Cl-covered Si0.5Ge0.5(100)(2×1) (two Cl per dimer, one on each atom), recoil ejection of GeCl from the surface, kick 50° from the outward normal at a random open azimuth to the group GeCl as a whole, which has 2 Ge-Ge and 1 Ge-Si bonds to the surface and whose Ge lies 2.05 Å below the highest atom, 1.22 nm² cell at 0 K, one trajectory after a recoil of 8.153 eV | r²SCAN molecular dynamics | GeCl height at 216.6 fs relative to its initial position: 3.52 Å | GeCl height at 254.24 fs relative to its initial position: 4.04 Å | GeCl height at 293.99 fs relative to its initial position: 4.51 Å | GeCl height at 345.49 fs relative to its initial position: 5.01 Å | GeCl height at 405.11 fs relative to its initial position: 5.52 Å